{"formula": "tetragonal Re3Cr2", "sg": "P4/mmm, no. 123", "xc": "HSE06", "computed electronic band gap [eV]": 0.0}
{"formula": "tetragonal CuPbSeF", "sg": "P4/nmm, no. 129", "xc": "PBEsol", "computed electronic band gap [eV]": 0.8}
{"formula": "rhombohedral BeMg3S2Se2", "sg": "R3m, no. 160", "xc": "evGW@r2SCAN", "computed electronic band gap [eV]": 5.0}
{"formula": "AgGaSeSO8", "sg": "C2/m", "case": "C2/m order with 100% unlike pairs", "xc": "SCAN+rVV10", "computed electronic band gap [eV]": 1.9}